First-principles data

Ta2V3Mn in R-3m, (02-21) surface, no spin
functional: DFT-PBEsol
work function: 4.42 eV

Zn17CrW18N36 in C2/m, (100) surface
functional: DFT-r2SCAN
work function: 3.78 eV

orthorhombic La2Pd4Ga3 (111) surface in Cmce, no. 64
functional: DFT-r2SCAN
work function: 3.11 eV

BaAl4 in I4/mmm, (112) surface
functional: DFT-PBEsol
work function: 3.64 eV

cubic Ta2TcOs (211) surface in Fm-3m, no. 225
functional: DFT-r2SCAN
work function: 4.12 eV

cubic Sc3SnC (310) surface in Pm-3m, no. 221
functional: DFT-r2SCAN
work function: 3.11 eV

PtSbI in Pmmn, (001) surface
functional: r²SCAN+rVV10
work function: 5.32 eV

monoclinic La3BiO2 (001) surface in C2/m, no. 12
functional: r²SCAN+rVV10
work function: 3.00 eV

Hf5Ga3 in P63/mcm, (10-11) surface
functional: DFT-r2SCAN
work function: 3.65 eV

TbAl4 in Imma, (105) surface
functional: DFT-r2SCAN
work function: 4.05 eV

MnCuGa in P63/mmc, (11-24) surface
functional: DFT-r2SCAN
work function: 4.32 eV

orthorhombic BiCuS (010) surface in Pnma, no. 62
functional: DFT-r2SCAN
work function: 4.51 eV